Calculated properties

tetragonal scandium bismuth gallium oxide (Sc2BiGaO) (P4/mmm, tetragonal) by MS2 → computed band gap 0.00 eV
trigonal Ba3Bi2 intermetallic (P-3m1, trigonal) by r2SCAN meta-GGA → computed band gap 0.49 eV
tetragonal beryllium zinc telluride (BeZn3Te4) (P-4m2, tetragonal) by HSE06 hybrid DFT → computed band gap 2.68 eV
CaFe2Si2 (I4/mmm), -1% uniaxial strain along [100] by HSE06 hybrid DFT → computed band gap 0.00 eV